DFT results

DFT (PBE) gives HfSnGeSiO8 (space group P-1) (remark: doubtful: it includes the strain energy of another functional's geometry) an excess enthalpy over a mechanical mixture of C2/m Sn2GeSiO8 and C2/m Hf2GeSiO8 of 9.269 meV/atom.